Calculations on Pd3Ru2Sb5 (Pnma) with r²SCAN+rVV10 yield a volume of 19.3 Å³/atom.
Calculations on YV6S8 (P1) with DFT-r2SCAN yield a bulk modulus of 68 GPa.